formula & space group & system & method & remark & result \\
\hline
Ti(OMe)4 adsorbed on hydroxylated anatase TiO2(001), with 4.7 terminal OH per nm² & - & undissociated, 0.78 molecules/nm² & rev-vdW-DF2//r²SCAN+rVV10 & not checked against measurements; the real surface's reconstruction is left out; counts from the monomer, though the vapour can be largely dimers & adsorption energy E$_{ads}$ (negative = exothermic) -1.76 eV \\
Al$_2$Sc & Fd-3m & N$_\text{i}$ defect & RPBE & not checked against measurements & ΔE$_f$ relative to the most stable N site (Al-rich limit set by E$_f$ = 0 for a native defect) 0.00 eV; ΔE$_f$ relative to the most stable N site (Sc-rich limit set by E$_f$ = 0 for a native defect) 0.00 eV; ΔE$_f$ relative to the most stable N site (midpoint chemical potentials) 0.00 eV \\
H2O adsorbed on bare Nb(110) & - & coverage 0.81 per nm², intact & r²SCAN+rVV10 & this method missed its lab check; at best metastable, as a reacted form is lower in r2SCAN+rVV10 & adsorption energy E$_{ads}$ (negative = exothermic) -0.85 eV \\
hydroxylated wurtzite ZnO(0001), with 5.6 bridging OH per nm² & - & surface O atom (bonded to H and Zn, and to Ga of the adsorbate; 0.7 Å above the adsorbate-free surface's top heavy atom; one of 2 alike) beside reacted GaMe3 (split into C2H6Ga (on O) and CH3 (on Zn)), coverage 0.92 per nm² & r²SCAN ΔSCF on r²SCAN+rVV10 geometries & its lab check passed, but had no case like this; the slab has an unscreened polarization field; the slab's own field lowers the top's lines by roughly 0.2 eV against the substrate's; other products may be lower & oxygen 1s ionisation energy referred to the adsorbate-free surface's vacuum level after calibration against a single measured line 534.85 eV; ΔE$_B$(O 1s) relative to the substrate line 1.57 eV; initial-state component of the O 1s binding energy shift with respect to the substrate line 0.41 eV \\
Nb substitutional at the Zr site of freestanding single-layer 1T-ZrSe$_2$ & - & - & r²SCAN+rVV10 & depends on the cell's size; such values missed their lab check & ε(1−/2−) − E$_v$ 1.10 eV; E$_c$ − ε(1−/2−) -0.26 eV; ε(-1/-2) − E$_{vac}$ -4.89 eV \\
the transition state of the gas-phase oxidative addition RhH(CO)3 + HCl → RhH2Cl(CO)3 & - & singlet path & ωB97X-D3(BJ) & - & r(Cl–H) for the bond being broken 1.62 Å; Mayer bond index of the breaking Cl···H bond 0.42; forming Rh–Cl bond length 2.47 Å; MBO of the forming Rh–Cl bond 0.58; forming Rh–H bond length 1.65 Å; MBO of the forming Rh–H bond 0.49 \\
a-In–Ga–Zn–O with cation ratio In:Ga:Zn = 1:2:1 & - & In atom (bonded to 5 O; 2.62 Å from the defect) at an O vacancy holding two H (charge +2; as one H on metal and a hydroxyl; the missing O was bonded to 1 Ga and 3 Zn; nearest metals Zn at 1.8 Å, Zn at 1.9 Å, Zn at 2.1 Å, Ga at 2.4 Å and In at 3.4 Å) & HSE06 on r²SCAN geometries & such values missed their lab check, which had only other elements; a learned potential made the glass & C_Q (e²qQ/h) of ¹¹⁵In 191 MHz \\
hydroxylated bixbyite In$_2$O$_3$(111) surface with 3.4 bridging OH/nm² & - & band of the antisymmetric C-H stretch of CH3 bonded to Si (6 modes per cell) at the reacting site after the step O-H* + SiMe3(NMe2) → O-SiMe3* + HNMe2, slab model with a cell area of 1.8 nm² & PBEsol & not checked against measurements; the product may have lower forms & integrated IR absorption intensity per cell, polarised along the surface normal 20 km/mol \\
wurtzite AlN with Zn on 25% of the cation sites and Si on 25% of the cation sites & - & stress-free, one quasi-random Al24Zn12Si12N48 cell, uniform polarization reversal through the layered hexagonal structure & r2SCAN & the same calculation in r2SCAN+rVV10 missed its lab check; real films switch at far lower fields & intrinsic coercive field from max. dE/dP along the path, forward switching 47.4 MV/cm; ideal coercive field from the steepest point of the switching energy profile, backward 45.5 MV/cm \\
the gas-phase ion-pair formation e⁻ + V(NEtMe)3 → V(NEtMe)2⁻ + NEtMe⁺ (rearranged) + e⁻ & - & - & PBE0-D3(BJ)//ωB97X-D3(BJ) & not checked against measurements & thermochemical threshold E$_{th}$(0 K) 7.90 eV \\
gas-phase reaction MoO2Br2 + SiH3NHSiH3 → MoO(N(SiH3)2)(OH)Br2 & - & second reactant: a molecular model of an imide bridge; surface modeled: silicon nitride & transition-state theory with Eckart tunneling on PW6B95-D3(BJ)//ωB97X-D3(BJ) & not checked against measurements & log₁₀ of the second-order rate constant (cm³ molecule⁻¹ s⁻¹) in the infinite-pressure limit at 100 °C -29.1; log₁₀ of the second-order rate constant (cm³ molecule⁻¹ s⁻¹) in the infinite-pressure limit at 200 °C -26.4; log₁₀ of the second-order rate constant (cm³ molecule⁻¹ s⁻¹) in the infinite-pressure limit at 300 °C -24.5; log₁₀ of the second-order rate constant (cm³ molecule⁻¹ s⁻¹) in the infinite-pressure limit at 400 °C -23.2 \\
4H-carborundum & - & Br$_\text{C}$ defect, 4H, hex. C site, net charge +3, 1E+20 defects/cc, excl. free-carrier scattering, orientation avg. & HSE06 (partly with r²SCAN force constants) + T-matrix and Boltzmann transport & the same calculation in r2SCAN missed its lab check on dopants that give free carriers; from a small supercell, whose images affect the defect strongly & lattice thermal conductivity κ$_L$ at 300 K in the mass-only approximation for defect scattering 201 W/(m K) \\
the reaction cyclo[C(CH2CH3)(SiH2)CHCHCHCH]* → (EtCp)* + SiH2* on Si-terminated IrSi(011) (axes b < a < c) & - & - & harmonic transition-state theory on r²SCAN+rVV10//rev-vdW-DF2 & the same calculation in rev-vdW-DF2 missed its lab check on barriers & log₁₀ of the forward rate constant k$_f$ (s⁻¹) at 200 °C 1.9; log₁₀ of the forward rate constant k$_f$ (s⁻¹) at 300 °C 4.0; log₁₀ of the forward rate constant k$_f$ (s⁻¹) at 400 °C 5.4; log10 of the site-normalized backward rate constant in s⁻¹ at unit coverages, 300 °C 3.4 \\
hydrogenated amorphous carbon (a-C:H, 36 at.% H, C$_{96}$H$_{54}$ cell) & - & one Ne atom, closest guest–host pair Ne···H at 1.85 Å, in one cell's bottleneck centred 1.65 Å from the nearest atom of the glass without the guest & r²SCAN+rVV10 & not checked against measurements; the glass is a bond-switching model & gas permeation barrier, taken as the maximum insertion energy along the easiest path through the glass with respect to the free gas 0.78 eV; bottleneck energy of the easiest diffusion path through the glass, relative to the most stable site 0.92 eV; zero-point energy correction to the permeation barrier 0.03 eV \\
clean (0001) surface of ruthenium in comparison with amorphous SiO$_2$ bearing 4.1 OH per square nanometer & - & initial uptake of RuO4 after the inhibitor iodoethane (100 Pa; a layer with a one-molecule gap in each cell wherever it stays), at 10 Pa precursor & transition-state theory on rev-vdW-DF2//r²SCAN+rVV10 (no better than guessing on published processes) & this method missed its lab check on sticking probabilities; first steps on ideal surfaces, not a film's selectivity; one patch of a glass that a learned potential made; the limits are for a further step that takes 1 s or no time; the slab has a lower form; this approach missed its lab check on selectivity; uptake on Ru(0001) may be too high & log10 uptake-rate ratio, Ru(0001) over SiO$_2$, at 150 °C (lower bound) 12.2; log10 uptake-rate ratio, Ru(0001) over SiO$_2$, at 250 °C (lower bound) 10.7; log10 uptake-rate ratio, Ru(0001) over SiO$_2$, at 350 °C (lower bound) 9.6; upper limit of log10 of the uptake rate on Ru(0001) over that on SiO$_2$ at 150 °C 24.7; upper limit of log10 of the uptake rate on Ru(0001) over that on SiO$_2$ at 250 °C 23.1; upper limit of log10 of the uptake rate on Ru(0001) over that on SiO$_2$ at 350 °C 21.9 \\
low-density amorphous InGaZnO$_4$ (5.24 g/cm³) & - & O atom (neighbours Ga at 1.90 Å (which has 4 O), Ga at 1.96 Å (3 O), Ga at 1.99 Å (4 O); 2.03 Å from the defect) at an O vacancy (charge 0; the missing O was bonded to 2 Ga and 1 Zn; nearest metals Ga at 1.7 Å, Ga at 1.8 Å, Zn at 1.9 Å, Zn at 2.9 Å and Zn at 3.6 Å) & HSE06 on r²SCAN geometries & such values missed their lab check; a learned potential made the glass; the sign means little, as η is near 1 & ¹⁷O C_Q -6.19 MHz; EFG tensor asymmetry 0.89 \\
Ir (iridium) & Fm-3m & at a constant hydrostatic pressure of 4 GPa & RPBE & - & cell parameter a 3.870 Å \\
monolayer MoS2, after replacing 5.7 S per nm² by Cl & - & removal of one surface atom as MoCl5(g), 1.40 nm² cell & HSE06//r²SCAN+rVV10 & not checked against measurements; a rebuilt layer, which a real surface needn't reach; an upper bound & lowest removal energy found among the sites, with any ligands supplied by the surface 11.35 eV \\
clean Si(001)-2×1 & - & band of the torsion of SiH2 bonded to Si (mixed with the motion of the slab's own bonds; the lower in wavenumber of 2 such; one mode per cell) at the reacting site after the step Si2H6(g) → Si2H5* + H* (at the two atoms of one dimer (bare Si and bare Ge)), 2.4 nm² cell & PBEsol & the product may have lower forms; less sure, as it couples to atoms that were held & harmonic vibrational wavenumber ν̃ 311 cm-1 \\
Si3Ge (P-4m2) with Ga on 6.25% of the Ge sites (7.5×10²⁰ cm⁻³) & - & ordered alloy, periodic array of neutral dopants, at the undoped r2SCAN lattice, no spin-orbit coupling & LAK on r²SCAN geometries & not checked against measurements & energy of the conduction valley at 0.33 of the way from Γ to Z relative to the band edge (undoped host) 0.156 eV; change on doping in the energy of the conduction valley at 0.33 of the way from Γ to Z relative to the band edge -0.013 eV \\
isolated neutral C–Ge atom pair & - & lowest state found, E$_{int}$/V$_{nn}$, with V$_{nn}$ the nuclear repulsion energy & scalar-relativistic r²SCAN & not checked against measurements & φ(r = 0.125 Å) 0.416; φ(r = 0.15 Å) 0.360; φ(r = 0.2 Å) 0.272; φ(r = 0.25 Å) 0.212; φ(r = 0.3 Å) 0.171; φ(r = 0.35 Å) 0.141 \\
a-In–Ga–Zn–O with cation ratio In:Ga:Zn = 2:1:1 & - & O atom (bonded to 1 In and 2 Ga; 3.17 Å from the defect) at an O vacancy holding two H (charge 0; as two H on metals; the missing O was bonded to 4 In; nearest metals In at 1.9 Å, In at 2.4 Å, In at 2.6 Å, In at 3.5 Å and In at 3.6 Å) & r2SCAN & not checked against measurements; a learned potential made the glass; includes a lasting rearrangement of the glass; with the core hole its sign may differ & initial-state O 1s core-level shift (CLS) from the mean O binding energy in the defect-free film 0.62 eV; O 1s BE shift (initial state only, same atom, defective minus pristine) 0.18 eV \\
a-In–Ga–Zn–O with cation ratio In:Ga:Zn = 10:1:1 & - & Zn atom (bonded to 4 O; 2.93 Å from the defect) at interstitial H (charge -1; as a hydroxyl; nearest metals In at 2.5 Å, In at 2.8 Å, In at 2.8 Å, Ga at 2.8 Å and Zn at 2.9 Å) & r2SCAN & not checked against measurements; a learned potential made the glass; it may ionize in a larger cell; metals trap two of the electrons, and in HSE06 such forms are almost never as stable as charge +1; includes a lasting rearrangement of the glass; without the cell's charged background, about 0.2 eV higher per unit of positive charge; with the core hole its sign may differ & initial-state Zn 1s core-level shift (CLS) from the mean Zn binding energy in the defect-free film 0.06 eV; Zn 1s BE shift (initial state only, same atom, defective minus pristine) 0.06 eV \\
wurtzite gallium mononitride & P6$_3$mc & Li$_\text{Ga}$ defect, overall spin moment 1 μB when the defect charge is -1, 0 μB when it is -2 & HISS & from an extrapolated curve; such barriers missed their lab check, and real ones can be far lower & classical hole trapping barrier from configuration-coordinate potential energy curves, defect charge -2 before capture 0.23 eV \\
α-AlF3(01-12) at its fivefold site & - & reaction Al* + F* + Hacnac(g) → Al(acnac)* + HF(g) (acnac = 4-iminopent-2-en-2-olate) at a top Al atom (originally bonded to 5 F), 1.92 nm² cell & ωB97M-V//r²SCAN+rVV10 & not checked against measurements & ligand uptake energy (negative = exothermic) -1.13 eV \\
ring-C6 adsorbed on Ni/Si-terminated NiSi(111) & - & ring-C6: a ring of bare carbon atoms & RPBE//rev-vdW-DF2 & the same calculation in rev-vdW-DF2 missed its lab check; the surface itself rearranges & formation energy relative to CH$_4$(g) and H$_2$(g) 12.11 eV \\
halfway point of the 1/2[1-11](110) slip path in a random bcc W$_{0.75}$Mo$_{0.25}$ alloy & - & without solute segregation & PBEsol on r²SCAN geometries & not checked against measurements & γ-surface energy 1750 mJ/m² \\
reaction Ru(C6H6)* + O* → Ru(cyclo[CCHCHCHCHCH])* + OH* on Ru(10-11) & - & - & harmonic transition-state theory on RPBE//rev-vdW-DF2 & - & log₁₀(k$_1$/s⁻¹), forward step, per site with θ = 1 for each adsorbed reactant, T = 200 °C -0.9; log₁₀(k$_1$/s⁻¹), forward step, per site with θ = 1 for each adsorbed reactant, T = 300 °C 1.7; log₁₀(k$_1$/s⁻¹), forward step, per site with θ = 1 for each adsorbed reactant, T = 400 °C 3.5; log10 of the site-normalized backward rate constant in s⁻¹ at unit coverages, 300 °C 4.0 \\
cubic cadmium monosulfide & F-43m & Ta$_\text{i}$ defect, Δμ$_i$ = 0 for all elements, relative to the elemental phases & HSE06 & a lower state may be missing; an unsure finite-size correction; a hybrid suits this metal reservoir poorly; not checked against measurements & energy of formation for net charge +5 with the electron chemical potential at the VBM -2.29 eV \\
gas-phase reaction GaFCl2 → GaCl2 + F & - & - & a collision-limit estimate on CCSD(T)//PBE0-D3(BJ) & not checked against measurements & log10 of an upper bound on the high-pressure rate constant in s⁻¹ at 200 °C -39.1; log10 of an upper bound on the high-pressure rate constant in s⁻¹ at 300 °C -29.3; log10 of an upper bound on the high-pressure rate constant in s⁻¹ at 400 °C -22.4 \\
C & Fd-3m & Gd on C's site, charge -1, no free-carrier scattering, 1e20 defects/cm³ & PBEsol (partly with r²SCAN force constants) + T-matrix and Boltzmann transport & the same calculation in r2SCAN missed its lab check on dopants that give free carriers; from a small supercell, whose images affect the defect strongly & lattice thermal conductivity κ$_L$ at 300 K in the mass-only approximation for defect scattering 504 W/(m K); LTC at 300 K with the defect modelled solely by changes in interatomic force constants 484 W/(m K) \\
[Mg(H$_2$O)$_6$]²⁺ + H$_2$PO$_4$⁻ = [Mg(H$_2$PO$_4$)(H$_2$O)$_5$]⁺ + H$_2$O (aqueous) & - & ligand, in any protonation state: phosphate & ωB97M-V/SMD//B3LYP-D4 with no outer waters & this method missed its lab check; the method's mean absolute error on like measurements is 8.1 log units & log stability constant (log₁₀ K) at 25 °C 4.0; Δ$_r$G° at 25 °C -23.0 kJ/mol \\